First-principles data

With r²SCAN, we obtain for Sc4CS2 (space group Cmmm) a Sc–C nearest-neighbor distance of 2.27 Å and a Sc–S nearest-neighbor distance of 2.54 Å. Calculations on LaScZn3 (space group Cmcm) with r²SCAN yield a minimum Zn–Zn interatomic distance of 2.59 Å, a Sc–Zn nearest-neighbor distance of 2.84 Å and a La–Zn nearest-neighbor distance of 3.16 Å. With r²SCAN, we obtain for monoclinic Y3Ag2In4 (space group C2/m) an Ag–In nearest-neighbor distance of 2.76 Å, an Y–In nearest-neighbor distance of 3.20 Å and an Y–Ag nearest-neighbor distance of 3.22 Å. Calculations on SrAg2Zn2 (space group I4/mmm) with r²SCAN yield an Ag–Zn nearest-neighbor distance of 2.62 Å and a Sr–Ag nearest-neighbor distance of 3.47 Å. With r²SCAN, we obtain for MnCo3P4 (space group Pm) a Mn–P nearest-neighbor distance of 2.18 Å and a Co–P nearest-neighbor distance of 2.20 Å. With r²SCAN, we obtain for AgPd2Rh3Se8 (space group R3m) a Rh–Se nearest-neighbor distance of 2.47 Å, a Pd–Se nearest-neighbor distance of 2.48 Å and an Ag–Se nearest-neighbor distance of 2.54 Å. With r²SCAN, we obtain for tetragonal CoPd4Ag (space group P4/mmm) a Co–Pd nearest-neighbor distance of 2.62 Å, a minimum Ag–Ag interatomic distance of 2.74 Å and a minimum Pd–Pd interatomic distance of 2.74 Å. Calculations on monoclinic Na3CeSm2S6 (space group C2/m) with r²SCAN yield a Sm–S nearest-neighbor distance of 2.81 Å, a Ce–S nearest-neighbor distance of 2.85 Å and a Na–S nearest-neighbor distance of 2.93 Å.